Calculations on cubic perovskite MgCsCl3 (Pm-3m) with r²SCAN+D3(BJ)-ATM yield a maximum phonon frequency at Γ (simulation cell) of 279.0 1/cm.

With r2SCAN, we obtain for Ga2AlP2Sb (Cm) a maximum phonon frequency at Γ (simulation cell) of 428.5 1/cm.